First-principles data

| Crystal | Symmetry | System | Method | Remark | Result |
|---|---|---|---|---|---|
| α-cristobalite SiO$_2$(101) with a single-silanol density of 4.9 nm⁻² | - | reaction O-Pd(acac)* + H2 → O-PdH* + Hacac (co-reactant's ligand exchange; following O-H* + Pd(acac)2 → O-Pd(acac)* + Hacac; the grafted Pd is bonded to one O and one OH of the surface), A$_{cell}$ = 1.63 nm² | r²SCAN+rVV10 | - | position of the slab's highest filled level on the vacuum scale prior to the reaction step -5.84 eV; E$_{LUMO}$ of the slab vs. vacuum (before the step) -3.20 eV; Δμ$_⊥$ per cell (TS minus unreacted surface, positive toward vacuum) -0.22 e Å; q$_{Hirshfeld}$(reacting Pd) at the TS 0.57 e |
| hydroxylated monoclinic HfO2(-111), with 2.3 terminal OH and 2.3 bridging OH per nm² | - | O atom (bonded to C; O-C 1.15 Å) of intact adsorbed Cr(CO)6, coverage 0.76 per nm² | r²SCAN ΔSCF on r²SCAN+rVV10 geometries | its lab check passed, but had no case like this; a bond of the surface opens | O 1s BE (vs. E$_{vac}$ of the adsorbate-free surface, one-point calibration to experiment) 538.03 eV; O 1s relative binding energy (substrate line set to zero) 2.83 eV; initial-state O 1s chemical shift referenced to the substrate signal 2.07 eV; relaxation contribution to the O 1s chemical shift with respect to the substrate peak 0.76 eV |
| Ge-I | - | substitutional Co, charge-neutral paramagnetic centers with 1 unpaired electron, N$_{def}$ = 1×10^20 cm^-3 | HSE06 (partly with r²SCAN force constants) + T-matrix and Boltzmann transport | the same calculation in r2SCAN missed its lab check; leaves out scattering by the defect's spin or reorientation; from a small supercell, whose images affect the defect strongly | phonon thermal conductivity degradation (T = 300 K) 49 %; increase in thermal resistivity at 300 K 14 m K/kW |
| c-SrTiO$_3$:Ce (Pm-3m) with Ce_Sr on 6.25% of Sr sites, 1.0×10²¹ cm⁻³ | - | neutral dopants in a periodic supercell, undoped r2SCAN lattice parameters, without SOC | TASK on r²SCAN geometries | not checked against measurements; forms that distort the whole host were lower | impurity scattering potential for electrons (rms matrix element times cell volume) at q = 0.80 Å⁻¹ and 0.09 eV from the conduction band edge 12 eV Å³ |
| the gas-phase dissociative ionization e⁻ + TePh2 → TePh⁺ + Ph + 2 e⁻ | - | - | r²SCAN-D4//ωB97X-D3(BJ) | not checked against measurements | 0 K thermochemical threshold energy 10.27 eV |
| Nb$_4$N$_3$ | I4/mmm | vacancy-assisted Na migration, on the Nb sublattice, in a pair with one Nb vacancy | RPBE on r²SCAN geometries | not checked against measurements; activation energies built on it missed their lab check | migration energy in the (001) plane 3.37 eV; E$_m$ (3D), upper bound 4.44 eV; highest transition-state energy among the impurity hops, referenced to the ground-state impurity–vacancy complex 2.30 eV |
| clean hexagonal La$_2$O$_3$(0001) | - | F atom (bonded to Mo, and to 2 La of the surface; one of 2 alike) of intact adsorbed MoF6, adsorbed at a surface density of 0.83 × 10¹⁴ per cm² | r²SCAN on r²SCAN+rVV10 geometries | partly dissociated, with a bond stretched by over 18%; at best metastable, as a reacted form is lower; a bond of the surface opens; a little less sure, as it converged slowly | Bader atomic charge q(F) in the core-hole final state, hole charge counted -0.04 e; screening electrons gained by the adsorbate with the core hole (Bader count, which overstates charge transfer) 0.18 |
| clean (110) surface of NiAl | - | F atom (bonded to Al of the surface) of reacted hexafluorobutadiene (split into 2 × F (on Al) and C4F4 (on Al and Ni)), adsorbed at a surface density of 1.08 × 10¹⁴ per cm² | PBEsol ΔSCF on r²SCAN+rVV10 geometries | not checked against measurements; other products may be lower | E$_B$(F 1s) plus adsorbate-free surface work function, minus E$_B$ of F bonded to C in gaseous C$_4$F$_6$ (F–C 1.31 Å) -6.58 eV |
| clean β-Si$_3$N$_4$(10-10) surface | - | C atom (in C2H5Zn; bonded to 2 H, C and Zn) of reacted ZnEt2 (split into C2H5Zn (on N) and C2H5 (on Si)), adsorbed at a surface density of 0.76 × 10¹⁴ per cm² | r²SCAN+rVV10 | other products may be lower | smallest bonded C–H distance 1.09 Å; maximum bond distance r$_{max}$(C–H) 1.10 Å; carbon–carbon bond length 1.53 Å; internuclear distance of the carbon-zinc bond 1.94 Å; height z (z = 0 at the top heavy atom of the adsorbate-free surface) 3.2 Å |
| SiI* ⟶ I* + Si* dissociation on the Si-terminated (110) facet of Mo$_5$Si$_3$ | - | - | r²SCAN+rVV10//rev-vdW-DF2 | not checked against measurements | energy change of the surface reaction, each species adsorbed on its own -0.39 eV |
| wurtzite GaN | - | N self-interstitial complexed with Ga-site Si, charge +1, Cs symmetry, atom: the defect's Si, with 4 N as neighbours | r²SCAN | - | on-site force constant along the stiffest axis (all other atoms fixed) 38.6 eV/Å²; intermediate principal value of the onsite force-constant tensor Φ$_{ii}$ (all other atoms clamped) 32.9 eV/Å²; self-force constant along the softest principal axis with the rest of the lattice frozen 25.7 eV/Å² |
| In-Ga-Zn oxide (amorphous, 1:3:6 metal atomic ratio) | - | O atom (bonded to 1 Ga and 3 Zn at 1.88 to 2.11 Å), pristine structure from quench run 5 | HSE06 on r²SCAN geometries | such values missed their lab check; a learned potential made the glass | ¹⁷O C_Q -1.95 MHz |